Computed values

Crystal & Space group & System & Theory & Remark & Result \\
\hline
amorphous Si3N4 with 4.3 NH2 and 4.3 NH per nm² & - & reaction N-H* + MoO2Cl2 → N-MoO2Cl* + HCl at a full inhibitor layer of pivalic acid (bound by tBuCOOH + NH2* → C5H9O2* + NH3; 3.4 per nm²), 1.16 nm² cell, gas at 10 Pa & transition-state theory on optB88-vdW//r²SCAN+rVV10 & not checked against measurements; from a constrained structure, not a true saddle; its edge-sharing tetrahedra may be unusually reactive; one patch of a glass that a learned potential made; the final products' energy is unknown; the slab has a lower form; with estimated vibrations & log10 of the site-normalized net reaction rate in s⁻¹ at 250 °C, with competing channels neglected -30.6; log10 of the site-normalized net reaction rate in s⁻¹ at 400 °C, with competing channels neglected -23.9; log10 of the site-normalized net reaction rate in s⁻¹ at 550 °C, with competing channels neglected -19.5 \\
Cu & #225 & free-standing (111) slab, 0.83 nm thick,, d = 4 ML, current parallel to [10$\bar{1}$], T = 300 K & r2SCAN & not checked against measurements & ballistic conductance per unit width at E − E$_{F}$ = -0.2 eV 12.9 G₀/nm; ballistic conductance per unit width at E − E$_{F}$ = -0.1 eV 13.0 G₀/nm; ballistic conductance per unit width at E − E$_{F}$ = +0.1 eV 13.2 G₀/nm; ballistic conductance per unit width at E − E$_{F}$ = +0.2 eV 13.4 G₀/nm \\
ZrIn$_{2}$ & #141 & r2SCAN lattice parameters and atomic positions & HSE06 + Boltzmann transport with a constant mean free path & the same calculation in r2SCAN missed its lab check; a component's sign depends on the scattering that is assumed & ordinary Hall coefficient R$_{0}$ at 295 K in a weak field parallel to a (negative for electron-like carriers) 2.90 ×10⁻¹⁰ m³/C; initial slope dρ_H/dB of the ordinary Hall resistivity at 295 K for B ∥ c (negative if electron-like) 1.52 ×10⁻¹⁰ m³/C; orientationally averaged weak-field ordinary Hall coefficient at 295 K 2.44 ×10⁻¹⁰ m³/C \\
AlSb & #216 & oxygen dopant on an antimony site (OSb) & DD-RSH-CAM & spin-orbit coupling matters here, and is left out; a charge may not be stable; this method missed its lab check & (-1/-2) charge transition level above the VBM 1.79 eV; (-1/-2) charge transition level below the CBM 0.00 eV \\
wurtzite GaN & P63mc & interstitial Ni, charge +2, spin 1, about C3v symmetry, nucleus: Ga with 4 N at 1.94 to 1.99 Å, 3.79 Å from the atom with the most spin, mean of 3 alike & r²SCAN on HSE06 geometries & - & ⁶⁹Ga quadrupolar coupling constant C$_{Q}$ 9.82 MHz; site spin magnetisation (Voronoi-cell integration) 0.002 electrons \\
amorphous InGaZnO$_{4}$ generated with a cooling rate of 3 K/ps & - & O atom (bonded to 3 In; to 3 In and 1 Zn without the defect; 3.77 Å from the defect) at an O vacancy (charge +2; the missing O was bonded to 1 In, 1 Ga and 2 Zn; nearest metals Zn at 2.2 Å, In at 2.5 Å, Ga at 2.7 Å, Zn at 3.0 Å and In at 3.5 Å) & LAK on r²SCAN geometries & such values missed their lab check; a learned potential made the glass; includes a lasting rearrangement of the glass & NQCC C_Q for ¹⁷O 4.95 MHz \\
otherwise clean GaAs(001)-c(4×4)β & - & reaction C2H5* → H* + C2H4(g) (β-hydride elimination; the group's β H atom goes to a surface As atom that is bonded to its site) at the two atoms of one dimer (As-C2H5 and bare As), central dimer of the block, 1.28 nm² surface cell & r²SCAN+rVV10 & other bonds change too & d_H-As (new bond, final state) 1.54 Å \\
Ta & #229 & - & r2SCAN & not checked against measurements & bulk ballistic conductance per unit area along [001] at 300 K 1.76 ×10¹⁵ S/m² \\
gas-phase reaction SiI3OCH(CH3)2 → CH3CHCH2 + SiI3OH & - & - & CCSD(T)//PBE0-D3(BJ) & not checked against measurements & ΔH_298K of reaction 72.5 kJ/mol \\
amorphous oxide of In and Zn in the atomic ratio 1:1 & - & O atom (bonded to 3 In and 1 Zn; 2.60 Å from the defect) at an O vacancy holding two H (charge +2; as one H on metal and a hydroxyl; the missing O was bonded to 4 In; nearest metals In at 1.9 Å, In at 2.2 Å, In at 2.3 Å, In at 2.3 Å and Zn at 3.5 Å) & LAK on r²SCAN geometries & such values missed their lab check; a learned potential made the glass; the sign means little, as η is near 1 & NQCC C_Q for ¹⁷O 2.55 MHz \\
CH$_{3}$CHCHC(CH$_{3}$)O/Al$_{3}$Sc(111) with mixed Al/Sc termination & - & - & rev-vdW-DF2 & this method missed its lab check on binding energies & harmonic Gibbs free energy of adsorption at 10 Pa and 200 °C -0.81 eV; harmonic Gibbs free energy of adsorption at 10 Pa and 300 °C -0.51 eV; harmonic Gibbs free energy of adsorption at 10 Pa and 400 °C -0.21 eV \\
bare W(110) & - & reaction Mo(NtBu)2(NMe2)2 → Mo(NtBu)(NMe2)2* + NtBu* (Mo(NtBu)2(NMe2)2 = bis(tert-butylimido)bis(dimethylamido)molybdenum) at a full inhibitor layer of bis(dimethylamino)dimethylsilane (bound by SiMe2(NMe2)2 → SiC4H12N* + C2H6N*; 1.3 per nm²), 1.48 nm² cell, gas at 10 Pa & transition-state theory on optB88-vdW//r²SCAN+rVV10 & not checked against measurements; from a constrained structure, not a true saddle; the final products' energy is unknown; the inhibitors move aside, over an unknown barrier; with estimated vibrations & log10 of the site-normalized net reaction rate in s⁻¹ at 150 °C, with competing channels neglected -60.2; log10 of the site-normalized net reaction rate in s⁻¹ at 250 °C, with competing channels neglected -50.0; log10 of the site-normalized net reaction rate in s⁻¹ at 350 °C, with competing channels neglected -43.0 \\
ZrN & #225 & molybdenum dopant on a zirconium site (MoZr) & PBEsol on r²SCAN geometries & not checked against measurements & solution energy of Mo relative to bulk Mo and bulk Zr 3.20 eV \\
gas-phase oxidative addition of H$_{2}$ to Co(CH$_{2}$CHCH$_{2}$)(CO)$_{2}$ to form CoH$_{2}$(CH$_{2}$CHCH$_{2}$)(CO)$_{2}$ & - & - & transition-state theory with Eckart tunneling on PBE0-D3(BJ)//ωB97X-D3(BJ) & the same calculation in ωB97M-V missed its lab check on rates; may be far slower at low pressure & log₁₀ of the second-order rate constant (cm³ molecule⁻¹ s⁻¹) in the infinite-pressure limit at 100 °C -17.0; log₁₀ of the second-order rate constant (cm³ molecule⁻¹ s⁻¹) in the infinite-pressure limit at 200 °C -16.0; log₁₀ of the second-order rate constant (cm³ molecule⁻¹ s⁻¹) in the infinite-pressure limit at 300 °C -15.3; log₁₀ of the second-order rate constant (cm³ molecule⁻¹ s⁻¹) in the infinite-pressure limit at 400 °C -14.8 \\
N on O's site in amorphous In-Ga-Zn oxide (In:Ga:Zn = 5:1:3) & - & at an O site originally bonded to Ga at 1.92 Å, Zn at 2.14 Å, In at 2.26 Å, In at 2.28 Å & HSE06 (relaxed in HSE06) & a learned potential made the glass; not checked against measurements, and a related check on crystals missed; one site in one model & ΔE for filling V_O with ½N$_{2}$ (q = 0 → -1, E$_{F}$ = E$_{CBM}$, negative if favorable) -0.56 eV \\
gaseous W(CO)(PH3) & - & name: carbonyl(phosphine)tungsten & ωB97M-V//ωB97X-D3(BJ) & spin-contaminated & energy of the relaxed anion relative to the anion at the neutral geometry -0.04 eV \\
amorphous In-Ga-Zn oxide (In:Ga:Zn = 2:1:1) & - & O atom (neighbours Ga at 1.88 Å (which has 2 O), Zn at 2.04 Å (4 O), Zn at 2.19 Å (5 O), In at 2.29 Å (6 O); 3.13 Å from the defect) at an O vacancy holding one H (charge 0; as H on metal; the missing O was bonded to 1 In, 1 Ga and 1 Zn; nearest metals Zn at 2.0 Å, Ga at 2.2 Å, In at 2.2 Å, Ga at 3.0 Å and Zn at 3.5 Å) & LAK on r²SCAN geometries & not checked against measurements; a learned potential made the glass; the structure isn't a minimum in HSE06; it may ionize in a larger cell; this form is never the stable one in HSE06 & ¹⁷O Fermi contact term -79.0 MHz; ¹⁷O hyperfine tensor eigenvalue closest to zero -61.0 MHz; oxygen-17 principal hyperfine parameter A of intermediate magnitude -62.0 MHz; largest-magnitude principal value of the ¹⁷O hyperfine tensor -115 MHz \\
clean Ge(001)-2×1, with its top layer of Si & - & reaction Si2H6(g) → SiH3* + SiH3* (dissociative adsorption; the two halves go to the two atoms of one dimer) at whichever two nearby dimer atoms give the lowest path (bare Si and bare Si), 2.56 nm² cell & r²SCAN+rVV10 & this method missed its lab check on barriers; a lower path may exist & activation barrier relative to the adsorbed state 0.66 eV; E$_{TS}$ relative to separated reactants 0.06 eV; reverse barrier 2.65 eV; overall reaction barrier, maximum energy rise from any state to a subsequent state 0.66 eV \\
isolated Mo atom on suspended single-layer h-BN containing a hexavacancy whose 6 edge atoms are each passivated by one H & - & adsorption site, 72-atom periodic sheet & r²SCAN+rVV10 & - & highest occupied molecular orbital (HOMO) energy with respect to the vacuum on the atom's side of the sheet -4.51 eV; LUMO energy relative to the vacuum level on the atom's side -1.87 eV \\
hydroxylated α-cristobalite SiO$_{2}$(101) (single silanols, 4.9 OH/nm²) & - & band of the bend of OH bonded to Hf (2 modes per cell) at the reacting site before the step Hf-O-H* + SiH3(NiPr2) → Hf-O-SiH3* + HNiPr2 (earlier: HfCl4 binds at O-H and loses Cl as HCl, then H2O replaces the grafted group's Cl with OH, releasing HCl (three times)), lateral cell size 1.6 nm² & PBEsol & not checked against measurements; less sure, as it couples to atoms that were held; rough, from few k-points & integrated IR absorption intensity per cell, summed over both in-plane polarisations 600 km/mol \\
MgAl$_{2}$O$_{4}$ spinel & #227 & nitrogen interstitial ($\mathrm{N_{i}}$) & r²SCAN with HSE06 band edges & a lower state may be missing; a further charge may be stable & highest stable charge state 3 e; lowest charge state that is stable -3 e \\
amorphous In-Ga-Zn oxide (In:Ga:Zn = 2:3:1) & - & Zn atom (bonded to 5 O; 3.53 Å from the defect) at an O vacancy (charge 0; the missing O was bonded to 1 In and 3 Ga; nearest metals In at 1.8 Å, Ga at 2.0 Å, Ga at 2.3 Å, Ga at 2.3 Å and Zn at 3.5 Å) & r2SCAN & such values missed their lab check; a learned potential made the glass; the sign means little, as η is near 1 & ⁶⁷Zn quadrupole coupling constant (C_Q) 19.9 MHz; electric field gradient asymmetry parameter 0.98 \\
SiF4 adsorbed on Ru/Si-terminated CsCl-type RuSi(110) & - & - & optB88-vdW//rev-vdW-DF2 & the same calculation in rev-vdW-DF2 missed its lab check on binding energies & harmonic Gibbs free energy of adsorption at 10 Pa and 200 °C 0.79 eV; harmonic Gibbs free energy of adsorption at 10 Pa and 300 °C 1.00 eV; harmonic Gibbs free energy of adsorption at 10 Pa and 400 °C 1.21 eV \\
an O vacancy near the interface of amorphous SiO2 on β-Ga2O3(-201) & - & 1.4 Å into the amorphous SiO2 from interface 1, at a site bonded to 2 Si & HISS & one site in one model; shallow levels aren't counted & stable charge with the Fermi level at the VBM of β-Ga2O3 2 e; stable charge with the Fermi level at the CBM of β-Ga2O3 0.00 e \\
Ge-doped GaN (P63mc, 2.78% of N sites substituted, 1.2×10²¹ cm⁻³) & - & periodic neutral impurities, r2SCAN lattice of the undoped host, spin-orbit coupling neglected & HSE06 on r²SCAN geometries & not checked against measurements & calculated mean energy of the lowest majority-spin impurity band in the gap (above the valence band edge) 0.60 eV; calculated bottom of the lowest majority-spin impurity band in the gap (above the valence band edge) 0.52 eV; calculated top of the lowest majority-spin impurity band in the gap (above the valence band edge) 0.91 eV; fractional occupation of the lowest-energy majority-spin impurity band in the gap 100 %; share on Ge of the lowest majority-spin impurity band in the gap 32 %; share on Ge's neighbors of the lowest majority-spin impurity band in the gap 27 % \\
GaF$_{3}$(01$\bar{1}$2), fivefold site & - & ligand transfer F* + BCl3 → Cl* + BFCl2, which hands Cl to a top Ga atom (originally bonded to 5 F), lateral cell area of 2.01 nm² & r²SCAN+rVV10 & not checked against measurements & reactant adsorption energy before reaction (negative means binding) -1.16 eV; final-state energy before desorption, relative to the separated reactants -1.08 eV \\
fault with a displacement of approximately [0.67 -0.67 0.5] that started as the 1/2[1 $\bar{1}$ 1] antiphase boundary on the (1 1 0) plane of CsCl-type IrAl & - & - & PBEsol + Landauer transport & the same calculation in r2SCAN missed its lab check on pure metals' clean boundaries; it slid to another displacement vector as it relaxed & ASR (area-specific resistance) 6.98 fΩ m²; mean electron reflection probability 69.4 %; G/A (Landauer) 0.09940 ×10¹⁵ S/m² \\
aqueous equilibrium [Al(H2O)6]³⁺ + C6H6NO6³⁻ ⇌ [Al(C6H6NO6)(H2O)2] + 4 H2O & - & ligand, in any protonation state: nitrilotriacetate & PBE0-D3(BJ)/SMD//B3LYP-D4 with no outer waters & the same calculation in ωB97M-V/SMD missed its lab check; the method's mean absolute error on like measurements is 8.8 log units & base-10 logarithm of the binding constant K at 25 °C 47.4 \\
gaseous LiF & - & - & PBE0-D3(BJ) & - & d(Li-F), centre to ligand 1.568 Å; intrinsic atomic orbital partial charge on the central lithium 0.95 e; Bader partial charge on the Li centre 0.92 e \\
an isolated pair of neutral Li and Hf atoms & - & lowest electronic state found, relative to the separate atoms & scalar-relativistic LDA & not checked against measurements; lacks spin-orbit coupling, which matters here & potential energy of interaction with the atoms 0.7 Å apart 119.3 eV; potential energy of interaction with the atoms 0.8 Å apart 74.39 eV; potential energy of interaction with the atoms 0.9 Å apart 47.05 eV; potential energy of interaction with the atoms 1 Å apart 29.82 eV; potential energy of interaction with the atoms 1.1 Å apart 18.92 eV; potential energy of interaction with the atoms 1.2 Å apart 12.05 eV \\
monoclinic HfO$_{2}$ & #14 & iron dopant on a hafnium site (FeHf), charge +2, spin 3, about C1 symmetry, nucleus: O with 1 Fe at 2.04 Å and 3 Hf at 2.11 to 2.22 Å, 2.04 Å from the atom with the most spin & r²SCAN on HSE06 geometries & a lower, rearranged state exists & ¹⁷O quadrupolar coupling constant C$_{Q}$ -1.83 MHz; site spin magnetisation (Voronoi-cell integration) 0.133 electrons \\
(001)Si/SiO$_{2}$ structure at 1.5% equibiaxial compressive strain & - & mean line of the regular Si atoms inside the amorphous SiO2 in a stack & HSE06 ΔSCF & one small model of the interface; the frozen core made Si's shifts 12% too large in test molecules; includes this model's interface dipole & Si 2p XPS peak shift towards higher binding energy from the average position inside the elemental silicon 4.20 eV \\